Computed values

* intermetallic AgInSn (F$\bar{4}$3m): DFT-LDA average DOS within approximately ±0.2 eV of the Fermi level 0.377 states/eV per atom, average v$_{F}$ 11.77 10⁵ m/s, Voigt–Reuss–Hill shear modulus 13.21 GPa, Hill-averaged Young's modulus 37.37 GPa, second-order elastic constant C$_{11}$ 90.29 GPa, second-order elastic constant C$_{12}$ 64.35 GPa
* BaMgCu (P4/nmm), -1% biaxial strain in the (001) plane: DFT (PBEsol) average DOS within approximately ±0.2 eV of the Fermi level 0.729 states/eV per atom, average in-plane stress (tensile positive) -0.242 GPa
* intermetallic Ba$_{4}$Sn (I4/m): DFT (PBEsol) average DOS within approximately ±0.2 eV of the Fermi level 0.969 states/eV per atom, Voigt–Reuss–Hill shear modulus 7.96 GPa, Hill-averaged Young's modulus 19.46 GPa, second-order elastic constant C$_{11}$ 14.98 GPa, second-order elastic constant C$_{12}$ 5.86 GPa, second-order elastic constant C$_{13}$ 10.13 GPa
* intermetallic Pt$_{4}$MgGa$_{5}$ (Cm), uniaxial [001] strain of +1%: r2SCAN meta-GGA average DOS within approximately ±0.2 eV of the Fermi level 0.244 states/eV per atom, strain energy 0.630 meV/atom, σ (uniaxial, tension positive) 1.238 GPa
* Sr2In6Ga (P-3m1), on the lattice of Sr2In6Sn: DFT-LDA (remark: doubtful) average DOS within approximately ±0.2 eV of the Fermi level 0.405 states/eV per atom
* Nb$_{3}$TiCN$_{3}$ (P3m1): OFR2 average DOS within approximately ±0.2 eV of the Fermi level 0.433 states/eV per atom
* MgY2Ni4Si3 (P-4m2): DFT-LDA average DOS within approximately ±0.2 eV of the Fermi level 0.660 states/eV per atom
* intermetallic AgCu$_{3}$Au$_{3}$In (P$\bar{6}$m2), external pressure of 9 GPa: SCAN average DOS within approximately ±0.2 eV of the Fermi level 0.223 states/eV per atom
* intermetallic W$_{2}$RuCo (P4/mmm): DFT (PBEsol) average DOS within approximately ±0.2 eV of the Fermi level 0.823 states/eV per atom, average v$_{F}$ 4.977 10⁵ m/s, Voigt–Reuss–Hill shear modulus 137.8 GPa, Hill-averaged Young's modulus 361.3 GPa, second-order elastic constant C$_{11}$ 418.9 GPa, second-order elastic constant C$_{12}$ 302.0 GPa
* PdSn3Bi3 (I4mm): r2SCAN meta-GGA average DOS within approximately ±0.2 eV of the Fermi level 0.530 states/eV per atom
* TaCoPtAl (F-43m): vdW-DF-cx average DOS within approximately ±0.2 eV of the Fermi level 0.897 states/eV per atom, average v$_{F}$ 2.615 10⁵ m/s, near-E$_{F}$ spin polarization -43.28 %, largest local spin magnetic moment μ$_{spin}$ 1.012 μ_B
* intermetallic PtTi$_{7}$ (Fm$\bar{3}$m): HSE06 hybrid DFT (remark: doubtful: the average over energy may be far from the value at the Fermi level itself, and can even change the other way) average DOS within approximately ±0.2 eV of the Fermi level 1.015 states/eV per atom
* SrPd$_{2}$Si$_{2}$ (strontium palladium silicide) (P4/nmm): MS-B86bl average DOS within approximately ±0.2 eV of the Fermi level 0.443 states/eV per atom
* Zr$_{6}$GaP$_{2}$ (zirconium gallium phosphide) (P$\bar{6}$2m), +3% biaxial strain parallel to (0001): r²SCAN+D3(BJ)-ATM+SOC average DOS within approximately ±0.2 eV of the Fermi level 0.310 states/eV per atom, strain energy 26.16 meV/atom, average in-plane stress (tensile positive) 7.067 GPa
* ZrNb3Ru (R3m): WC average DOS within approximately ±0.2 eV of the Fermi level 0.910 states/eV per atom
* Hf6CoSe2 (P-62m), +2.4% uniaxial strain along [1-100]: r²SCAN+rVV10 average DOS within approximately ±0.2 eV of the Fermi level 0.480 states/eV per atom, strain energy 5.288 meV/atom, σ (uniaxial, tension positive) 3.924 GPa